First-principles data

We ran HSE06 on a learned potential's paths on Ir diffusion via vacancies in Ir2 S3 [No. 60] (ion charge: 3, path: the easiest) and found that its migration barrier is 3.51 eV.